Computed values

Sr3PtI3 (P21/m) by r2SCAN+rVV10 -> N(EF) with SOC 0.35 per eV per atom